AgVO3 (Fd-3m)
functional: GGA-PBE
ΔH_f: -1.49 eV/atom

BaCaOS (Cmcm)
functional: MACE-MPA-0 (machine-learned potential)
ΔH_f: -2.29 eV/atom

YCo2Si2 (I4/mmm)
functional: GGA-PBE
remark: doubtful: it includes the strain energy of another functional's geometry
ΔH_f: -0.82 eV/atom

Zn3GeSSe2Te (Pm)
functional: PET-OMAD-S (machine-learned potential)
ΔH_f: -0.45 eV/atom

ordered Pd2Ge0.5Si0.5 (P-6)
functional: GGA-PBE
remark: doubtful: it includes the strain energy of another functional's geometry
ΔH_f: -0.59 eV/atom

HfW3Si3Ge (Pm)
functional: MACE-MPA-0 (machine-learned potential)
ΔH_f: -0.08 eV/atom

InBN2 (Amm2)
functional: PET-OMAD-S (machine-learned potential)
remark: doubtful: it includes the strain energy of another functional's geometry
ΔH_f: -0.05 eV/atom

Sc2BAl3N6 (Cm)
functional: GGA-PBEsol
ΔH_f: -1.30 eV/atom

CoZnTe2 (P-4m2)
functional: WC
remark: doubtful: it includes the strain energy of another functional's geometry
ΔH_f: 0.12 eV/atom

Pt3In3BC (Amm2)
functional: GGA-PBE
ΔH_f: 0.25 eV/atom

CrFeNi2P2 (P-62m)
functional: PET-OMat-S (machine-learned potential)
ΔH_f: -0.49 eV/atom

Li2BiNbO6 (P4/m)
functional: LDA
ΔH_f: -2.01 eV/atom

Ho9V4B (Cmcm)
functional: GGA-PBE
ΔH_f: 0.16 eV/atom

SrPbBr4 (P4/nmm)
functional: vdW-DF-C09
ΔH_f: -1.81 eV/atom

CsCaBr2I (Pmma)
functional: GGA-PBE
ΔH_f: -1.96 eV/atom

InB2Sb3 (Fmm2)
functional: rVV10
ΔH_f: 0.75 eV/atom

InGaPSb (R3m)
functional: GGA-PBEsol
ΔH_f: -0.17 eV/atom

NiCr3C4 (Pmmm)
functional: GGA-PBE
ΔH_f: 0.30 eV/atom

Pb3C2Ge (I-4m2)
functional: revPBE
ΔH_f: 0.83 eV/atom

Ta5Nb5Si6 (I-4)
functional: GGA-PBE
ΔH_f: -0.65 eV/atom

ordered AlTe0.25Se0.5S0.25 (P3m1)
functional: PET-OMat-S+D3(BJ) (machine-learned potential)
ΔH_f: -0.58 eV/atom

LiAuB2Si2 (P-3m1)
functional: PET-OMat-S (machine-learned potential)
ΔH_f: 0.18 eV/atom

Sb10Te3 (R-3m)
functional: r²SCAN+rVV10
remark: doubtful: it includes the strain energy of another functional's geometry
ΔH_f: -0.04 eV/atom

ordered Sn1.5Ge0.5Pb (Imm2)
functional: r²SCAN
remark: doubtful: it includes the strain energy of another functional's geometry
ΔH_f: 0.13 eV/atom

Ga3N2P (P3m1)
functional: PBE+SOC
remark: doubtful: it includes the strain energy of another functional's geometry
ΔH_f: -0.32 eV/atom

AsAl2BN4 (Pm)
functional: GGA-PBE
ΔH_f: -0.47 eV/atom

VWGe4 (Pmc21)
functional: LDA
ΔH_f: -0.10 eV/atom

Ca3ZnO4 (Pm-3m)
functional: LDA
ΔH_f: -2.76 eV/atom

HfPtSi (Pnma)
functional: PET-OMat-S (machine-learned potential)
ΔH_f: -1.10 eV/atom

cubic VFeSb
functional: LDA
ΔH_f: -0.22 eV/atom

ZnGeS2 (R-3m)
functional: WC
ΔH_f: -0.56 eV/atom

MgNiO2 (R-3m)
functional: GGA-PBE
remark: doubtful: it includes the strain energy of another functional's geometry
ΔH_f: -1.71 eV/atom